First-principles data

Compound; Space group; Case; Theory; Density of states within about 0.4 eV of the Fermi level [states/eV per atom]
CaF2-type NiSi2; -; neutral Ni(Si), 24-atom cell; PBEsol; 0.327
InGaSb2; Cm; neutral Sb-on-In antisite, 36-atom cell; PBE; 0.405
MoWSi4; No. 65; -; AM05; 0.121
VTaC2; P-6; -; PBEsol; 0.509
spinel Co3S4; -; -; r2SCAN+rVV10; 0.631
TiN; No. 139; Cl(N), under -1% of biaxial strain in the (001) plane, 1 in 16; PBEsol; 0.380
NiNb4Si; No. 124; -; PBEsol; 0.864
Al2NP; No. 166; neutral P(Al), 28-atom cell; PBEsol; 0.194